We ran r²SCAN with spin–orbit coupling on tetragonal MnPt2 [No. 141] and found that its μ_orb of Mn (spins ∥ c) is 0.026 μB and its Mn orbital moment for magnetization along the a axis is 0.029 μB.